DFT results

r2SCAN molecular dynamics gives the recoil ejection of Br from the surface of initially bare Al(111), then modified (added Br: 3.6 per nm²) (kick along the outward normal to the Br atom, which has 1 Br-Al bond to the surface and is outermost, 0.83 nm² cell at 0 K, one trajectory after a recoil of 3.5 eV, the departing fragment being the kicked atoms with any ligands that hung on them, less any that have broken away) a greatest force pulling the departing fragment back of 2.07 eV/Å and a rise of the departing fragment at the greatest force of 1.83 Å.

r2SCAN molecular dynamics predicts that the recoil ejection of HfBr from the surface of hydroxylated monoclinic HfO2(001), with 7.6 bridging OH per nm², then modified (OH replaced by Br: 5.7 per nm²) (kick along the outward normal to the group HfBr as a whole with ligands that it shared with its neighbours, which has 4 Hf-O, 1 Hf-Br and 1 Br-Hf bonds to the surface and whose Hf lies 2.67 Å below the highest atom, 1.06 nm² cell at 0 K, one trajectory after a recoil of 15.82 eV, the departing fragment being the kicked atoms with any ligands that hung on them, less any that have broken away) (remark: may be off, as the trajectory didn't conserve energy well) has a greatest force pulling the departing fragment back of 6.34 eV/Å and a rise of the departing fragment at the greatest force of 0.83 Å.

r2SCAN molecular dynamics predicts that the recoil ejection of ZnCl from the surface of ZnO(101̄0) (wurtzite), bare then modified, O ⟶ 2 Cl at 1.5 nm⁻² (one trajectory at a recoil energy of 6.541 eV, collective outward-normal kick to ZnCl including bridging ligands, 2 Zn-O, 1 Zn-Cl and 2 Cl-Zn surface bonds, Zn 2.85 Å below the highest atom, 1.34 nm² cell, 0 K, departing species defined as the kicked atoms and any ligands hanging on them, excluding any that split off) has a greatest force pulling the departing fragment back of 3.28 eV/Å and a rise of the departing fragment at the greatest force of 0.63 Å.

r2SCAN molecular dynamics gives the recoil ejection of InBr from the surface of restructured form of amorphous InGaZnO₄ with OH, subsequently with OH swapped for Br at 6.9/nm² (single-trajectory MD, 8.896 eV recoil of the whole InBr group along the outward surface normal, 3 In-O and 2 In-Br bonds to the surface, In 1.83 Å below the highest atom, 1.16 nm² cell, 0 K, departing fragment including ligands taken along by the kicked atoms and excluding any that broke off) (remark: a learned potential made the glass) a greatest force pulling the departing fragment back of 3.40 eV/Å and a rise of the departing fragment at the greatest force of 1.05 Å.